Computed values

Pt3VS2Se6, Bi incorporated on the S sublattice (next to 3 Pt) in a sheet, sublattice concentration 1/6
functional: r2SCAN
calculated energy gap between occupied and unoccupied states: 0.191 eV

SnMn2ZnO6 [R3, no. 146], neutral vacancy on the Mn sublattice (site 1 of 2), 40-site supercell
functional: HSE06
calculated energy gap between occupied and unoccupied states: 0.000 eV
total magnetization of the cell: 25 Bohr magnetons
largest on-site spin moment: 4.209 Bohr magnetons

Al7Cd2GeAs8S2 [R3m, no. 160], middle dopant pair
functional: r2SCAN+D3(BJ)
calculated energy gap between occupied and unoccupied states: 0.000 eV

GaS [R-3m, no. 166], Co incorporated on the Ga sublattice, sublattice concentration 1/14
functional: rVV10
calculated energy gap between occupied and unoccupied states: 0.304 eV

Sc3IrO6 [R-3], neutral Sc vacancy, 40-atom cell
functional: DD-RSH-CAM
calculated energy gap between occupied and unoccupied states: 2.413 eV
total magnetization of the cell: 3 Bohr magnetons
largest on-site spin moment: 0.748 Bohr magnetons

AlN [F-43m, no. 216], Cr incorporated on the Al sublattice, sublattice concentration 1/27
functional: vdW-DF-cx
calculated energy gap between occupied and unoccupied states: 0.000 eV

AgInTe2 [I-42d], Pt substituting for Ag, 1 in 8
functional: rev-vdW-DF2
calculated energy gap between occupied and unoccupied states: 0.000 eV

CoMgF5 [C2/c, no. 15], neutral vacancy on the F sublattice (site 3 of 3), 28-site supercell
functional: HSE06
remark: not the ground state
calculated energy gap between occupied and unoccupied states: 0.253 eV
total magnetization of the cell: 15 Bohr magnetons
largest on-site spin moment: 3.317 Bohr magnetons

Zn5S2SeTe2 [R3m], neutral S vacancy (site 2 of 2), 40-atom cell
functional: LDA
calculated energy gap between occupied and unoccupied states: 0.015 eV

Mo2Zn3O9 [P21/m, no. 11], Cu incorporated on the Zn sublattice (site 3 of 3), sublattice concentration 1/6
functional: B1WC
calculated energy gap between occupied and unoccupied states: 2.834 eV
total magnetization of the cell: 1 Bohr magnetons
largest on-site spin moment: 0.715 Bohr magnetons

HgRb2C4N4 [I41/amd, no. 141], neutral interstitial O atom, 44-site supercell
functional: DD-r2SCANH
calculated energy gap between occupied and unoccupied states: 7.628 eV
total magnetization of the cell: 2 Bohr magnetons
largest on-site spin moment: 1.924 Bohr magnetons

ordered In0.5Ga0.5As0.75Sb0.25 [Fmm2, no. 42], Sn incorporated on the Sb sublattice, sublattice concentration 1/4
functional: HSE06
calculated energy gap between occupied and unoccupied states: 0.000 eV

tetragonal MnKF3 [I4/mcm, no. 140], Fe incorporated on the Mn sublattice, sublattice concentration 1/8
functional: HSE06
calculated energy gap between occupied and unoccupied states: 3.796 eV
total magnetization of the cell: 1 Bohr magnetons
largest on-site spin moment: 4.618 Bohr magnetons

Mg3Zn4Se7 [R3m], Al substituting for Zn (site 3 of 4), 8.33% Al
functional: PBEsol
calculated energy gap between occupied and unoccupied states: 0.000 eV

ordered Ga0.875Al0.125P0.75As0.25 [Cmm2, no. 35], Sn incorporated on the As sublattice, sublattice concentration 1/4
functional: HSE06
calculated energy gap between occupied and unoccupied states: 0.000 eV

Hg3SSeTe [Imm2, no. 44], P incorporated on the S sublattice, sublattice concentration 1/5
functional: vdW-DF-C09
calculated energy gap between occupied and unoccupied states: 0.000 eV

In2NP [Pmm2, no. 25]
functional: HSE06
calculated energy gap between occupied and unoccupied states: 0.000 eV

inverse perovskite SnCa3O
functional: AM05
calculated energy gap between occupied and unoccupied states: 0.000 eV

pyrite-type PdN2 [Pa-3, no. 205], Y incorporated on the Pd sublattice, sublattice concentration 1/8
functional: HSE06
calculated energy gap between occupied and unoccupied states: 0.000 eV

OsTl2NiO6 [Fm-3m, no. 225]
functional: SOGGA
remark: not the ground state; doubtful: the moment doesn't fit the electron count, so bands are partly filled on this k-mesh
calculated energy gap between occupied and unoccupied states: 0.000 eV

VTiSc2O6 [R3, no. 146], neutral vacancy on the Sc sublattice (site 2 of 2), 40-site supercell
functional: revM06
remark: not the ground state
calculated energy gap between occupied and unoccupied states: 1.849 eV
total magnetization of the cell: 9 Bohr magnetons
largest on-site spin moment: 2.472 Bohr magnetons

La2Te3MoO12 [Pnma, no. 62], Sb incorporated on the Te sublattice (6-fold site), sublattice concentration 1/12
functional: HISS
calculated energy gap between occupied and unoccupied states: 2.187 eV
total magnetization of the cell: 1 Bohr magnetons

AlCuCoTa [F-43m, no. 216]
functional: TASK
calculated energy gap between occupied and unoccupied states: 0.159 eV

ZnHgCd4Te6 [R3, no. 146], Bi incorporated on the Te sublattice (next to 4 Cd), sublattice concentration 1/12
functional: HSE06
calculated energy gap between occupied and unoccupied states: 0.000 eV